With WC, we obtain for a neutral O-site vacancy (v_{O}) (4-fold site) in Mg2V2O7 [C2/m] (relative to the pure elements, supercell of 33 atoms) (remark: doubtful: it includes the strain energy of another functional's geometry) a formation energy of 4.73 eV.

With HSE06, we obtain for a neutral Nb-site vacancy (V_{Nb}) (11-fold site) in Nb5Ga2Sb [I4/mcm] (relative to the pure elements, supercell of 32 atoms) (remark: doubtful: it includes the strain energy of another functional's geometry) a formation energy of 3.18 eV.

Calculations on a neutral Ru-site vacancy (V_{Ru}) (site 2 of 3) in Ta2Ru5Al3 [P-1] (relative to the pure elements, supercell of 30 atoms) with SG4 (remark: doubtful: it includes the strain energy of another functional's geometry) yield a formation energy of 2.73 eV.

Calculations on a neutral B interstitial defect (B_{i}) in ZrWMoN2 [Cc] (relative to the pure elements, supercell of 30 atoms) with SevenNet-l3i5 (machine-learned potential) yield a formation energy of 0.22 eV.

With HSE06, we obtain for a neutral Ta-site vacancy (V_{Ta}) in TaCuGe2 [P4/nmm] (relative to the pure elements, supercell of 32 atoms) (remark: doubtful: it includes the strain energy of another functional's geometry) a formation energy of 2.02 eV.

Calculations on a neutral O interstitial in Ga5N2As3 [C2] (30-atom cell, from the pure elements) with SevenNet-l3i5 (machine-learned potential) yield a formation energy of -1.13 eV.

With PET-OMat-S (machine-learned potential), we obtain for a neutral Ag-site vacancy (V_{Ag}) (site 2 of 3) in Ag3Te [C2/m] (Te-rich limit, 32-atom supercell) a formation energy of -0.05 eV.

Calculations on a neutral In-on-Ga antisite (site 4 of 4) in In3Ga4AlSb8 [Pm] (32-atom cell, from the pure elements) with r²SCAN yield a formation energy of 0.02 eV.

Calculations on a neutral Fe-on-Ir antisite (Fe_{Ir}) in NbFeIr2 [P4/mmm] (relative to the pure elements, supercell of 32 atoms) with PBEsol (remark: doubtful) yield a formation energy of 0.85 eV.

With HSE06, we obtain for a neutral Y-site vacancy (V_{Y}) (site 1 of 5) in La3Y12Sc [P4/mmm] (relative to the pure elements, supercell of 32 atoms) (remark: doubtful: it includes the strain energy of another functional's geometry) a formation energy of 1.62 eV.

With LAK, we obtain for a neutral Te-site vacancy (V_{Te}) (site 3 of 3) in ordered Mg0.25Cd0.75Se0.25Te0.75 [R3m] (relative to the pure elements, supercell of 32 atoms) (remark: doubtful: it includes the strain energy of another functional's geometry) a formation energy of 2.36 eV.

Calculations on a neutral Co-site vacancy (V_{Co}) (site 2 of 7) in Co7Ge2Si2 [P3m1] (relative to the pure elements, supercell of 33 atoms) with PBEsol yield a formation energy of 0.86 eV.

With r2SCAN+D4, we obtain for a neutral As-site vacancy (V_{As}) in ordered Ga0.5Al0.5P0.75As0.25 [Pm] (relative to the pure elements, supercell of 32 atoms) (remark: doubtful: it includes the strain energy of another functional's geometry) a formation energy of 4.13 eV.

With r2SCAN+D3(BJ)-ATM, we obtain for a neutral Ge-on-Nb antisite (Ge_{Nb}) in NbGe2 [P6422] (Ge-rich limit, 27-atom supercell) a formation energy of 3.09 eV.

With r2SCAN+D3(BJ), we obtain for a neutral P-on-Ga antisite (P_{Ga}) (site 4 of 5) in Ga5AlNP5 [Pm] (relative to the pure elements, supercell of 24 atoms) a formation energy of 2.76 eV.

Calculations on a neutral In-site vacancy (V_{In}) in SrLaAuIn [F-43m] (relative to the pure elements, supercell of 32 atoms) with PBEsol yield a formation energy of 0.79 eV.

With PBEsol, we obtain for a neutral Ti vacancy (15-fold site) in Ti6V7 [R-3m] (52-atom cell, V-rich) a formation energy of 3.41 eV.

Calculations on a neutral Ti-site vacancy (V_{Ti}) (3-fold site) in Ti4ZnN2 [Cmcm] (relative to the pure elements, supercell of 42 atoms) with PBEsol yield a formation energy of 3.37 eV.

Calculations on a neutral Hf-on-Ta antisite (Hf_{Ta}) (site 1 of 5) in HfTa7C8 [P2/m] (relative to the pure elements, supercell of 32 atoms) with LDA (remark: doubtful: it includes the strain energy of another functional's geometry) yield a formation energy of -1.04 eV.

Calculations on a neutral Rh vacancy in CrIr2Rh [P4/mmm] (32-atom cell, from the pure elements) with BEEF-vdW (remark: doubtful: it includes the strain energy of another functional's geometry) yield a formation energy of 2.62 eV.

Calculations on neutral interstitial Ge (Ge_{i}) in GeSi8C [Imm2] (relative to the pure elements, supercell of 50 atoms) with r²SCAN (remark: doubtful: a reported test of magnetic order or of stability may not show what is said of it) yield a formation energy of -0.96 eV.

Calculations on a neutral Te-site vacancy (V_{Te}) in Ni5InTe [P4/mmm] (relative to the pure elements, supercell of 28 atoms) with r²SCAN yield a formation energy of 3.29 eV.

With LDA, we obtain for a neutral Cr interstitial in Cr2Ta2C3 [P-1] (35-atom cell, from the pure elements) (remark: doubtful: it includes the strain energy of another functional's geometry) a formation energy of 3.48 eV.

Calculations on a neutral Zn-on-Se antisite (Zn_{Se}) (site 3 of 3) in ZnAl2Se3Te [P1] (relative to the pure elements, supercell of 35 atoms) with WC (remark: doubtful: it includes the strain energy of another functional's geometry) yield a formation energy of 3.61 eV.